DFT results

[LAK on r²SCAN geometries] amorphous InGaZnO4 of low density (5.24 g/cm³), Zn atom (bonded to 4 O; 3.46 Å from the defect) at an O vacancy (charge +2; the missing O was bonded to 1 In and 2 Ga; nearest metals Ga at 1.9 Å, Ga at 2.2 Å, In at 2.7 Å, Ga at 3.2 Å and Zn at 3.5 Å) (remark: such values missed their lab check; a learned potential made the glass): zinc-67 quadrupolar coupling C_Q = 23.1 MHz